Calculated properties

Q: What does DFT (LDA) give for the (11-20) surface of Zr4C2TeSe (P-6m2) (3.5 Å film)?
A: The vacuum work function is 4.35 eV.

Task: estimate the hybrid DFT (HSE06) result for monoclinic Mo4Nb3W4(110) surface (C2/m, #12) (thickness t = 8.9 Å).
Answer: vacuum work function 4.42 eV

Task: estimate the r²SCAN+D3(BJ) result for monoclinic F3Ir2O2(001) surface (C2/c, #15) (thickness t = 10.8 Å).
Answer: vacuum work function 6.01 eV

Q: What does DFT (r2SCAN) give for tetragonal InMgPt2(100) surface (I4/mmm, #139) (thickness t = 4.2 Å)?
A: The vacuum work function is 4.02 eV.

Task: estimate the optB88-vdW result for rhombohedral P2SbSn4(10-11) surface (R-3m, #166) (thickness t = 7.0 Å).
Answer: vacuum work function 4.57 eV

Q: What does DFT-PBEsol give for rhombohedral AuRh2Y4(10-11) surface (R-3m, #166) (thickness t = 4.1 Å)?
A: The vacuum work function is 2.43 eV.

Task: estimate the HSE12s result for the (110) surface of RuCoGa2 (Fm-3m) (4.1 Å film) (remark: doubtful).
Answer: vacuum work function 4.43 eV

Task: estimate the hybrid DFT (HSE06) result for trigonal AlAuHfNi(10-10) surface (P-3m1, #164) (thickness t = 3.7 Å).
Answer: vacuum work function 3.83 eV

Task: estimate the DFT (LDA) result for the (100) surface of CaRh2Al2 (P4/nmm) (6.4 Å film).
Answer: vacuum work function 3.89 eV

Q: What does r²SCAN+SOC give for orthorhombic Ca5SrZn6(100) surface (Cmmm, #65) (thickness t = 7.8 Å)?
A: The vacuum work function is 3.09 eV.

Q: What does DFT-PBEsol give for rhombohedral CoIr2Pt(11-20) surface (R3m, #160) (thickness t = 5.4 Å)?
A: The vacuum work function is 5.11 eV.

Task: estimate the hybrid DFT (HSE06) result for tetragonal Cr4NiV5(101) surface (P4/mmm, #123) (thickness t = 8.5 Å).
Answer: vacuum work function 3.63 eV

Task: estimate the hybrid DFT (HSE06) result for the (001) surface of NbSn2 (I4/mmm) (9.3 Å film).
Answer: vacuum work function 3.93 eV

Q: What does DFT-PBEsol give for the (0001) surface of Y2Pt6P (R-3m) (17.0 Å film)?
A: The vacuum work function is 4.86 eV.

Task: estimate the BEEF-vdW result for a (100) film of Mn2Pt5Zn (about 8 Å thick ({110} on the underlying cubic axes), with V for the outermost Mn).
Answer: vacuum work function 4.75 eV

Task: estimate the N12 result for the (110) surface of WSb2S (C2/m) (9.4 Å film).
Answer: vacuum work function 4.11 eV

Q: What does hybrid DFT (HSE06) give for trigonal Hf2S(11-20) surface (P-3m1, #164) (thickness t = 5.1 Å)?
A: The vacuum work function is 3.51 eV.

Q: What does hybrid DFT (HSE06) give for orthorhombic CoSiZr2(010) surface (Pmc21, #26) (thickness t = 15.9 Å)?
A: The vacuum work function is 3.71 eV.

Q: What does DFT (r2SCAN) give for monoclinic C2N2Ti3V(010) surface (C2/m, #12) (thickness t = 6.0 Å)?
A: The vacuum work function is 3.69 eV.

Task: estimate the DFT-PBEsol result for cubic Al5S8(001) surface (F-43m, #216) (thickness t = 14.7 Å).
Answer: vacuum work function 6.09 eV

Q: What does hybrid DFT (HSE06) give for hexagonal Bi2Sc6Zn(10-10) surface (P-62m, #189) (thickness t = 13.5 Å)?
A: The vacuum work function is 3.34 eV.

Q: What does DFT (r2SCAN) give for orthorhombic Co2La2Mg(010) surface (Immm, #71) (thickness t = 5.7 Å)?
A: The vacuum work function is 3.42 eV.

Task: estimate the HSEsol result for monoclinic Co2Pt(100) surface (C2/m, #12) (thickness t = 7.7 Å).
Answer: vacuum work function 4.58 eV

Task: estimate the hybrid DFT (HSE06) result for a thin film exposing the (110) face of CuGaIrV (approximately 10 Å thick, with Au on the outermost Cu sites) (remark: doubtful: a missing or small moment may come from starting with too little spin, or none).
Answer: vacuum work function 5.20 eV